crystal & symmetry & method & formation energy referenced to the F$\bar{4}$3m phases of MgTe and HgTe [meV per atom] \\
\hline
ordered Mg$_{0.5}$Hg$_{0.5}$Te & P$\bar{4}$m2, #115 & DFT-PBEsol & 12.56 \\